Computed values

Calculations on Ti2LaNaO6 (I-42m) ((100) biaxial strain, ε = -2.4%) with PBEsol yield an E(ε) − E(0) of 16.31 meV/atom and an average in-plane stress (tensile positive) of -9.921 GPa. With bond-order (force field), we obtain for Cd2ZnTe3 (P3m1) (-3.6% biaxial strain in the (0001) plane, other dimensions held) an E(ε) − E(0) of 24.86 meV/atom and an average in-plane stress (tensile positive) of -3.699 GPa.